First-principles data

tin-doped Hf0.5Zr0.5O2 in the non-polar orthorhombic Pbcn structure, with Sn on 6.25% of cation sites and uncompensated V_O on 1.56% of O sites, σ = 0, single SQS configuration, Hf15Zr15Sn2O63 | r2SCAN+rVV10 (remark: not checked against measurements) | relative energy (polar Pca2_1 phase = 0): 74.2 meV per formula unit
6.25 cat.% Ga + 6.25 cat.% Sc co-doped tetragonal ZrO2 (P42/nmc) with compensating O vacancies on 3.12% of O sites, σ = 0, single SQS configuration, Zr28Ga2Sc2O62 | LDA (remark: the same calculation in r2SCAN+rVV10 missed its lab check; the polar phase is strongly distorted) | relative energy (polar Pca2_1 phase = 0): -55.6 meV per formula unit
tetragonal (P42/nmc) Hf0.5Zr0.5O2 with Fe on 12.5% of the cation sites and compensating vacancies on 3.12% of the O sites, stress-free, one quasi-random Hf14Zr14Fe4O62 cell | r2SCAN (remark: the same calculation in r2SCAN+rVV10 missed its lab check; the tetragonal cell is distorted, and is tetragonal only on average) | relative energy (polar Pca2_1 phase = 0): -16.3 meV per formula unit
tetragonal La:HfO2 (space group P42/nmc) with 6.25% La on the cation sublattice, 1.56% compensating vacancies on the O sublattice and sequential dopant filling of adjacent cation layers perpendicular to the polar phase's c axis, Hf30La2O63 supercell, cell shape and volume relaxed to zero stress | r2SCAN+rVV10 (remark: this method missed its lab check; the tetragonal cell is distorted, and is tetragonal only on average) | relative energy (polar Pca2_1 phase = 0): 7.1 meV per formula unit